Within r2SCAN with HSE06 band edges, Bi on Pb's site in Pb2B2O5 (space group P1) (site 1a at 0.75 0.49 0.17) (remark: further charges may be stable) is found to have a 0–0 transition energy for hole capture starting from charge state 0 of 2.91 eV, a Franck–Condon shift for hole capture at charge 0 of 1.38 eV, an average phonon energy for hole capture in charge state 0 of 40 meV, a classical barrier for nonradiative hole capture in charge state 0 of 0.43 eV, a PL peak position for radiative hole capture by the 0 charge state of 1.54 eV and a PL FWHM (300 K, hole capture, initial charge 0) of 0.69 eV.
The point defect Si_N in C17H16N2 (space group P-1) (Wyckoff 2i, at 0.17 0.87 0.19 in direct coordinates) was studied in r2SCAN+rVV10 with HSE06 band edges, where its 0–0 transition energy for hole capture starting from charge state -1 equals 2.35 eV, its Franck–Condon shift for hole capture at charge -1 equals 0.22 eV, its average phonon energy for hole capture in charge state -1 equals 88 meV, its classical barrier for nonradiative hole capture in charge state -1 equals 5.25 eV, its PL peak position for radiative hole capture by the -1 charge state equals 2.13 eV and its PL FWHM (300 K, hole capture, initial charge -1) equals 0.34 eV.
The point defect V_Sn in cubic SnO2 (space group Pa-3) was studied in r2SCAN with HSE06 band edges (remark: further charges may be stable), where its ZPL energy for electron capture by the +3 charge state equals 1.30 eV, its E_rel (e⁻ capture at q = +3) equals 1.11 eV, its average phonon energy ⟨ħω⟩ for electron trapping at a defect of charge +3 equals 77 meV, its S (Huang–Rhys, lower bound) for e⁻ capture at q = +3 equals 14.4 and its classical electron capture barrier ΔEb (initial charge +3) equals 0.01 eV.
Within r2SCAN with HSE06 band edges, S on O's site in MoO3 (space group Pna21) (site 4a at 0.2 0.29 0.46) (remark: further charges may be stable) is found to have a 0–0 transition energy for hole capture starting from charge state +1 of 2.34 eV, a Franck–Condon shift for hole capture at charge +1 of 0.52 eV, an average phonon energy for hole capture in charge state +1 of 47 meV, a HR factor S, lower limit (h⁺ capture, charge state +1) of 11.2, a classical barrier for nonradiative hole capture in charge state +1 of 1.59 eV and a PL peak position for radiative hole capture by the +1 charge state of 1.82 eV.
The point defect Si_Al in ordered In0.5Al0.5Sb (space group R3m) was studied in r2SCAN+rVV10 with HSE06 band edges, where its 0–0 transition energy for hole capture starting from charge state 0 equals 0.99 eV, its Franck–Condon shift for hole capture at charge 0 equals 0.15 eV, its average phonon energy for hole capture in charge state 0 equals 22 meV, its HR factor S, lower limit (h⁺ capture, charge state 0) equals 6.7, its classical barrier for nonradiative hole capture in charge state 0 equals 1.18 eV and its PL peak position for radiative hole capture by the 0 charge state equals 0.84 eV.
Within r2SCAN with HSE06 band edges, the point defect Tm_Sb in CsSb(PO4)2 (space group P-3) (remark: further charges may be stable) is found to have a ZPL energy for electron capture by the -1 charge state of 2.65 eV, an E_rel (e⁻ capture at q = -1) of 1.46 eV, an average phonon energy ⟨ħω⟩ for electron trapping at a defect of charge -1 of 73 meV, a classical electron capture barrier ΔEb (initial charge -1) of 0.24 eV, an emission maximum assuming radiative electron capture by a center of charge -1 of 1.18 eV and a luminescence band width at 300 K for capture of an electron by the defect with charge -1 of 0.82 eV.
Within r2SCAN with HSE06 band edges, Si vacancy in Mg2GeSiN4 (space group Pmn21) (remark: further charges may be stable) is found to have a ZPL energy for electron capture by the +1 charge state of 2.13 eV, an E_rel (e⁻ capture at q = +1) of 1.22 eV, an emission maximum assuming radiative electron capture by a center of charge +1 of 0.91 eV and a luminescence band width at 300 K for capture of an electron by the defect with charge +1 of 0.69 eV.
Within r2SCAN with HSE06 band edges, the point defect Pt_Ba in Ba2PtZrO6 (barium platinum zirconium oxide) (space group Fm-3m) (remark: further charges may be stable) is found to have a ZPL energy for electron capture by the +1 charge state of 2.46 eV, an E_rel (e⁻ capture at q = +1) of 1.64 eV, an emission maximum assuming radiative electron capture by a center of charge +1 of 0.82 eV and a luminescence band width at 300 K for capture of an electron by the defect with charge +1 of 0.74 eV.